First-principles data

At the DFT (PBE) level, LiScFe2O4 (P4/mmm) (at 4 GPa) shows an average volume per atom of 9.9 Å^3/atom.